Simulation summary

NdYCl3 [C2/m] by r²SCAN+rVV10 => hole effective mass along the b axis 1.4 m_0, m_h* along a 1.8 m_0, hole effective mass perpendicular to the ab plane 45 m_0
Ca3AlAs3 [Cmce] by r²SCAN+rVV10 => hole effective mass along the c axis 0.88 m_0, m_h* along a 1.3 m_0, hole effective mass along the b axis 1.4 m_0
CsYScI6 [C2] by r²SCAN+rVV10 => hole effective mass along the b axis 4.6 m_0
CsRb4CuO2Se [P4/mmm] by r²SCAN+rVV10 => hole effective mass in the ab plane 2.7 m_0, hole effective mass along the c axis 28 m_0
PdIn10S10 [Pbam] by r²SCAN+rVV10 => hole effective mass along the b axis 1.4 m_0, m_h* along a 1.4 m_0, hole effective mass along the c axis 2.0 m_0
Fr5NpO6 [C2/m] by r²SCAN+rVV10 => effective hole mass m_h parallel to [101] 1.5 m_0, hole effective mass along the b axis 1.8 m_0, effective mass of holes at an angle of 3° to [10−1] 3.2 m_0
TlPb2Cl5 [P21/c] by r²SCAN+rVV10 => effective mass of holes at an angle of 7° to [101] 1.4 m_0, effective mass of holes at an angle of 11° to [10−1] 1.6 m_0, hole effective mass along the b axis 2.2 m_0
manganese sulfite [P21/c] by r²SCAN+U => m* of holes at 18° from the a-axis 17 m_0, hole effective mass along the b axis 22 m_0, hole effective mass at 18° from the normal to the ab plane 27 m_0